compound; theory; remark; minimum energy thermochemically required for the reaction at 0 K [eV]
gas-phase dissociative electron attachment e⁻ + MgCl(NHtBu) → MgCl + NHtBu⁻; ωB97M-V//ωB97X-D3(BJ); not checked against measurements; 2.61